Simulation summary

compound & symmetry & system & theory & remark & result \\
\hline
LaSnSe & P4/nmm & - & LDA & - & mean density of states in a window of roughly ±0.2 eV centred on E$_F$ 0.501 states/eV per atom \\
tetragonal Nb$_4$N$_3$ & - & phosphorus dopant on a nitrogen site (PN) (site 2 of 2), site fraction 1/15 & PBEsol & - & mean density of states in a window of roughly ±0.4 eV centred on E$_F$ 0.435 states/eV per atom \\
Co2Ge & Pnma & - & HSE06 & doubtful: the cells may be in different spin or electronic states, so their differences needn't come from the stated change & mean density of states in a window of roughly ±0.4 eV centred on E$_F$ 0.193 states/eV per atom; spin polarisation of the electronic states near the Fermi level 19.98 %; largest local spin magnetic moment μ$_{spin}$ 1.608 μB \\
tetragonal MgNbGa$_2$ & P4/mmm, no. 123 & neutral magnesium vacancy (VMg), 32-atom simulation cell, with respect to the elemental phases & PET-OMat-S (machine-learned potential) & - & energy of formation 0.6 eV \\
tetragonal Cu$_2$La$_2$O$_2$SSe & P4mm, no. 99 & - & SevenNet-l3i5+D3(BJ) (machine-learned potential) & - & mean atomic volume 17 Å³ per atom \\
hexagonal MgYbGa$_4$ & P$\bar{6}$m2, no. 187 & strontium dopant on an ytterbium site (SrYb), site fraction 1/6 & PBEsol & - & ΔE$_{sub}$ 0.6 eV \\
tetragonal CuInGa$_4$Se$_8$ & P$\bar{4}$2m, no. 111 & - & r2SCAN & - & lattice parameter along the a axis 5.493 Å; lattice constant c 11.45 Å \\
hexagonal CoPd$_3$ & P6$_3$/mmc, no. 194 & - & r2SCAN-L & doubtful: it includes the strain energy of another functional's geometry & ΔE$_{mix}$ vs. P63/mmc Co and P63/mmc Pd 30.52 meV per atom \\
monoclinic Ga$_6$NSb$_3$As$_2$ & Pm, no. 6 & - & r2SCAN & - & volumetric mass density 5.552 g cm⁻³; average nearest-neighbor distance 2.358 Å; lattice parameter along the a axis 7.004 Å; lattice constant b 4.058 Å; lattice constant c 9.970 Å; conventional unit-cell parameter β 90.09 deg \\
monoclinic Cd$_5$ZnSe$_4$Te$_2$ & Cm, no. 8 & neutral selenium vacancy (VSe) (site 3 of 4), 36-atom simulation cell, with respect to the elemental phases & r2SCAN & - & energy of formation 3.1 eV \\
triclinic Mg$_3$Cd$_3$S$_2$Te$_4$ & P1, no. 1 & - & HSE06 & - & calculated largest energy gap near the Fermi level 1.994 eV; calculated electronic gap between occupied and empty levels 1.994 eV \\
hexagonal Ca$_3$InN$_3$ & P6$_3$/m, no. 176 & neutral calcium vacancy (VCa), supercell size: 28 atoms & HSE06 & - & calculated electronic gap between occupied and empty levels 0.097 eV; net magnetic moment of the simulation cell (spin only) 2 μB; largest local spin magnetic moment μ$_{spin}$ 0.710 μB \\
Ta2WMoC4 & P3m1 & (11-20) surface, 7.4 Å film & MACE-MPA-0 (machine-learned potential) & - & surface energy per unit area 2.8 J/m² \\
orthorhombic CdHg$_3$Se$_4$ & Pmn2$_1$, no. 31 & antimony dopant on a mercury site (SbHg) (site 2 of 2), x_Sb = 16.7% & r2SCAN & - & lattice parameter along the a axis 8.728 Å; lattice constant b 7.626 Å; lattice constant c 7.164 Å; average distance from the dopant site to its 4 nearest neighbors 2.815 Å; ΔV/V (per-atom volumes) 1.149 % \\
Cr3Al4 & I4/mmm & - & PBEsol & - & lowest zone-center optical phonon frequency (negative if imaginary) 150.7 1/cm \\
tetragonal SnZn$_2$Sb$_2$ & I4cm, no. 108 & - & BLYP & doubtful & mean density of states in a window of roughly ±0.2 eV centred on E$_F$ 0.233 states/eV per atom \\